Computed values

Compound & Symmetry & System & Method & Remark & Ionization potential (IP) [eV] & experiment \\
\hline
BN & - & sheet & DFT (LDA) & - & 6.1 & - \\
(100)-oriented Ga2Al3P2As3 surface & Imm2 & 7.9 Å thin film & HSEsol & - & 5.8 & - \\
4H-SnS2 & P63mc & sheet, 5 layers & PBE+D3(BJ) & doubtful & 6.6 & SnS2 (P-3m1): ionisation energy = 6.44 eV (single crystal, 300 K, slight surface contamination, possible band bending, XPS) \\
(001)-oriented rock-salt barium oxide surface & Fm-3m & 11.0 Å thin film & DFT (r2SCAN) & - & 3.2 & BaO (Fm-3m): ionisation energy = 5 eV (photoemission threshold) \\
GaAlN2 & P3m1 & (11-20) surface, 4.7 Å film & vdW-DF & - & 5.5 & - \\
Ta2O5 (tantalum pentoxide) & Cmmm & (110) face, 7.4 Å thin film & DFT (PBE) & - & 6.7 & - \\
HfZrSnSe6 & - & neutral Hf_{Zr} center in a sheet, 36-atom supercell & DFT (PBEsol) & - & 5.7 & - \\
(110)-oriented rock-salt sodium chloride surface & Fm-3m & 18.1 Å thin film & PBE+rVV10L & - & 6.3 & NaCl (Fm-3m): ionisation energy = 8.54 eV (photoelectric threshold) \\